We ran hybrid DFT (HSE06) on CdPb₅S₆ [C2/m] and found that its modulus of rigidity (Hill average) is 27.14 GPa, its Young's modulus (Voigt–Reuss–Hill average) is 69.72 GPa, its alloy formation enthalpy from the Fm3̄m parent compounds PbS and CdS is 12.39 meV atom⁻¹, its polycrystalline Poisson's ratio ν (Hill average) is 0.284, its longitudinal sound velocity v_l (polycrystalline) is 3.526 km s⁻¹ and its transverse wave speed c_T in a polycrystalline solid is 1.935 km s⁻¹.
When Ta₃Nb₄C₇ [R3̄m] is calculated with PET-MAD-S 1.6 (machine-learned potential), the modulus of rigidity (Hill average) is 130.3 GPa, the Young's modulus (Voigt–Reuss–Hill average) is 329.3 GPa, the C11 is 398.9 GPa, the C12 is 121.5 GPa, the C13 is 176.3 GPa and the C33 is 345.4 GPa.
We ran DFT-PBEsol on BaRhSbO₆ [P312] and found that its modulus of rigidity (Hill average) is 36.03 GPa, its Young's modulus (Voigt–Reuss–Hill average) is 95.71 GPa, its C11 is 187.4 GPa and its C12 is 101.6 GPa.
We ran PET-OMat-S (machine-learned potential) on Sc2NiAl4Ge2 [I4/mmm] and found that its modulus of rigidity (Hill average) is 52.14 GPa, its Young's modulus (Voigt–Reuss–Hill average) is 131.2 GPa, its C11 is 157.8 GPa, its C12 is 51.08 GPa, its C13 is 54.44 GPa and its C33 is 181.8 GPa.
We ran DFT-PBEsol on InBiTe₂ [Cm] and found that its modulus of rigidity (Hill average) is 15.49 GPa, its Young's modulus (Voigt–Reuss–Hill average) is 39.88 GPa, its polycrystalline Poisson's ratio ν (Hill average) is 0.288, its longitudinal sound velocity v_l (polycrystalline) is 2.675 km s⁻¹, its transverse wave speed c_T in a polycrystalline solid is 1.460 km s⁻¹ and its Θ_D (elastic) is 151.0 K.
We ran SevenNet-0 (machine-learned potential) on AlIn₃N₄ [Pm3̄m] and found that its modulus of rigidity (Hill average) is 88.61 GPa, its Young's modulus (Voigt–Reuss–Hill average) is 231.6 GPa, its polycrystalline Poisson's ratio ν (Hill average) is 0.307, its longitudinal sound velocity v_l (polycrystalline) is 6.609 km s⁻¹, its transverse wave speed c_T in a polycrystalline solid is 3.489 km s⁻¹ and its Θ_D (elastic) is 504.6 K.
We ran PET-OMat-S (machine-learned potential) on Ti₃In₂ [R3̄m] and found that its modulus of rigidity (Hill average) is 34.61 GPa, its Young's modulus (Voigt–Reuss–Hill average) is 92.59 GPa, its C11 is 168.9 GPa, its C12 is 77.46 GPa, its C13 is 53.56 GPa and its C33 is 153.9 GPa.
When K₂SrCd₂O₄ [C2/m] is calculated with DFT-PBEsol, the modulus of rigidity (Hill average) is 26.95 GPa, the Young's modulus (Voigt–Reuss–Hill average) is 68.26 GPa, the polycrystalline Poisson's ratio ν (Hill average) is 0.267, the longitudinal sound velocity v_l (polycrystalline) is 4.303 km s⁻¹ and the transverse wave speed c_T in a polycrystalline solid is 2.428 km s⁻¹.